Calculated properties

When As substituting for P (site 3 of 3) in Ga4Al3P7 (R3) (1 in 21) is calculated with MACE-MPA-0 (machine-learned potential), the substitution energy E_sub is 0.17 eV. We ran PBEsol on FeCuO (P4/nmm) (remark: not the ground state) and found that its formation energy is -0.45 eV per atom. When a C dopant on a P site (C_P) (site 4 of 4) in In2Ga3P4Sb (Cm) (1 of 12 replaced) is calculated with r2SCAN+SOC, the substitution energy E_sub is 3.00 eV. We ran MACE-MPA-0 (machine-learned potential) on a neutral vacancy on the N sublattice (V_N) (2-fold site) in HPN2 (P212121) (32-atom cell, μi = μi(pure element)) and found that its formation energy E_f is 2.44 eV.